Calculated properties

compound & space group & system & functional & remark & surface energy [J/m^2] \\
\hline
BaNiSn & P213 & (001) surface, 3.4 Å film & optB86b-vdW & doubtful: it includes the strain energy of another functional's geometry & 0.89 \\
tetragonal rubidium calcium trichloride (RbCaCl3) & I4/mcm & (1 0 0) slab, 7.4 Å film & DFT-PBEsol & - & 0.25 \\
orthorhombic O4 S1 Te1(0 1 0) surface & Ima2 & 12.3 Å film & hybrid DFT (HSE06) & - & 0.39 \\
tetragonal Fe3 Ni1 Pt2(1 1 0) surface & P4/mmm & 5.6 Å film & hybrid DFT (HSE06) & doubtful: it includes the strain energy of another functional's geometry & 2.02 \\
monoclinic Ca2 In1 Pt2(0 1 0) surface & C2/c & 11.3 Å film & MACE-MPA-0 (machine-learned potential) & - & 0.78 \\
Pb2SnSSe2 & Imm2 & (100) surface, 4.2 Å film & DFT-PBEsol & - & 0.25 \\
orthorhombic inverse perovskite Sr3SiO(1 0 0) surface & - & 14.1 Å film & r²SCAN+rVV10 & - & 0.76 \\
Zr2WSi2 & P4/mbm & (100) surface, 10.0 Å film & hybrid DFT (HSE06) & doubtful: it includes the strain energy of another functional's geometry & 2.83 \\
cubic Fe1 Pd1 Rh1 Zn1(1 1 0) surface & F-43m & 4.2 Å film & PBEsol+SOC & doubtful: it includes the strain energy of another functional's geometry & 1.85 \\
orthorhombic Co1 Fe3 Mn1(0 1 0) surface & Imm2 & 7.0 Å film & MEAM (force field) & - & 2.17 \\
orthorhombic Pt1 Ru6 Ta5(0 0 1) surface & Immm & 12.7 Å film & hybrid DFT (HSE06) & doubtful: it includes the strain energy of another functional's geometry & 3.04 \\
MnFe8 & I4/mmm & (100) surface, 8.4 Å film & PET-OMat-S (machine-learned potential) & - & 2.76 \\